DFT results

With r²SCAN+rVV10, we obtain for BaCeAs2 in Fd-3m a formation energy per atom of -1.48 eV atom⁻¹.
With vdW-DF3-opt2, we obtain for CsCaInS3 in Pnma, no. 62 a formation energy per atom of -1.42 eV atom⁻¹.
Calculations on CaScHf4Pt4Cu2Sn5Sb in P3m1, no. 156 with r²SCAN yield a formation energy per atom of -0.93 eV atom⁻¹.
Calculations on FeCo3Ni2 in P-62m, no. 189 with r²SCAN yield a formation energy per atom of -0.01 eV atom⁻¹.
With r²SCAN, we obtain for Y2CF2 in P63mc, no. 186 a formation energy per atom of -2.66 eV atom⁻¹.
Calculations on Ga2PSe in P63/mmc, no. 194 with r²SCAN+rVV10 yield a formation energy per atom of -0.56 eV atom⁻¹.
With r²SCAN+U, we obtain for CaFeF5 in P21/c, no. 14 a formation energy per atom of -3.32 eV atom⁻¹.
Calculations on Ba2HgSe3 in Pnma, no. 62 with r²SCAN+rVV10 yield a formation energy per atom of -1.71 eV atom⁻¹.
With r²SCANh, we obtain for LiGaAl3P3S2 in Cmc21, no. 36 a formation energy per atom of -0.99 eV atom⁻¹.
Calculations on CsTlCl2 in Fm-3m, no. 225 with r²SCAN yield a formation energy per atom of -1.69 eV atom⁻¹.
Calculations on Ti3AgN in Pm-3m, no. 221 with r²SCAN yield a formation energy per atom of -0.87 eV atom⁻¹.
Calculations on LuZrCo4 in F-43m, no. 216 with GGA-PBEsol yield a formation energy per atom of -0.32 eV atom⁻¹.
With r²SCAN+rVV10, we obtain for MgBe5As2Se3 in Imm2, no. 44 a formation energy per atom of -0.64 eV atom⁻¹.
Calculations on Hf4C3 in Cmmm, no. 65 with r²SCAN yield a formation energy per atom of -0.96 eV atom⁻¹.
With r²SCAN+rVV10, we obtain for WTe2I in Pmmn a formation energy per atom of -0.07 eV atom⁻¹.
With r²SCAN+rVV10, we obtain for Lu3HfTe4 in R-3m (no spin) a formation energy per atom of -1.01 eV atom⁻¹.